When GaAlBi2 (Ama2) is calculated with LDA (remark: doubtful: it includes the strain energy of another functional's geometry), the formation energy is 0.05 eV per atom.

We ran HSE06 on LaPtAuPb2 (P4/nmm) (remark: doubtful: it includes the strain energy of another functional's geometry) and found that its formation energy is -0.62 eV per atom.

We ran LDA on Mg3LaZr2 (P4/mmm) (remark: doubtful: it includes the strain energy of another functional's geometry) and found that its formation energy is 0.08 eV per atom.

When Sn3CdO4 (Amm2) is calculated with r²SCAN (remark: doubtful: it includes the strain energy of another functional's geometry), the formation energy is -1.26 eV per atom.

When Pb3MgS4 (P4/mmm) is calculated with HSE06 (remark: doubtful: it includes the strain energy of another functional's geometry), the formation energy is -0.72 eV per atom.

We ran optPBE-vdW on BaYPt4 (F-43m) and found that its formation energy is -0.89 eV per atom.

We ran HSE06 on La2LuScO6 (P-6m2) and found that its formation energy is -3.38 eV per atom.

We ran vdW-DF-C09 on WCrO6 (P4/nmm) (remark: doubtful: it includes the strain energy of another functional's geometry) and found that its formation energy is -2.01 eV per atom.

We ran LDA on Ba4IrO6 (R-3c) (remark: doubtful: it includes the strain energy of another functional's geometry) and found that its formation energy is -2.62 eV per atom.

When CoFe2Si (Fm-3m) is calculated with OFR2, the formation energy is -0.19 eV per atom.

We ran TM on Ti2SSe3 (Pmm2) (remark: doubtful: it includes the strain energy of another functional's geometry) and found that its formation energy is -1.09 eV per atom.

We ran r²SCAN on TiAuF6 (Fm-3m) and found that its formation energy is -2.53 eV per atom.